Compound  Space group  Case  Functional  Remark  Work function [eV]
Y3Cu4Zn2(110) slab  C2/m  7.8 Å thick  HSE06  -  3.46
Fe3Sn  -  thin film exposing the (10-10) face, ≈9 Å thick, Sn → Ge substitution at the outermost Sn sites  HSE03  -  4.51
Ti4NiZn(110) slab  P4/mmm  4.2 Å thick  HSE06  -  3.92
W2MoVO8  -  thin film exposing the (010) face, ca. 10 Å thick, in the ordered crystal's own setting, outermost O sites occupied by Se  PBEsol  doubtful  4.67
PtNi4CuAl4(010) slab  Amm2  7.6 Å thick  BEEF-vdW  -  4.94
Ni2Sn3  -  thin film exposing the (0001) face, ≈11 Å thick, Ni → Co substitution at the outermost Ni sites  HSE06  doubtful  3.90
La2Rh3Ge(10-10) slab  P6_3/mmc  14.6 Å thick  r²SCAN  -  2.90
CaSc4Zn5(110) slab  P4/mmm  7.1 Å thick  LDA  -  3.82
Ta5Mo4Co  -  (110) film, about 9 Å thick, with Pt for the outermost Co  BEEF-vdW  -  4.87
PtNi2Ga  I-4m2  (100) surface, 3.7 Å film  LDA  -  5.24
Mg2Pt4Pd2B(101) slab  I4/mmm  9.3 Å thick  r²SCAN  -  5.00
AgAl8(101) slab  I4/mmm  10.9 Å thick  r²SCAN  -  4.28
Hf4C3N(110) slab  P4/mmm  11.4 Å thick  HSE06  -  3.35
Sr4Sb2N  -  thin film exposing the (100) face, ca. 10 Å thick, in the ordered crystal's own setting, outermost Sb sites occupied by Bi  AM05  doubtful  2.91
BaScAu(100) slab  P4/nmm  14.5 Å thick  BEEF-vdW  -  2.75
Mg3Ga(0001) slab  R-3m  9.9 Å thick  MS-B86bl  doubtful: the k-mesh, or the interpolation on it, may be too coarse  3.63